Computed values

Formula  System  Functional  Remark  ²⁷Al isotropic hyperfine coupling constant [MHz]  ²⁷Al anisotropic hyperfine constant b (A∥ = a + 2b) [MHz]
wurtzite AlN  Hf_Al–V_N complex, charge 0, spin 1, about Cs symmetry, nucleus: Al with 3 N at 1.90 to 1.92 Å, 2.92 Å from the atom with the most spin, mean of 2 alike  HSE06  the isotropic part lacks core polarization  99.2  8.60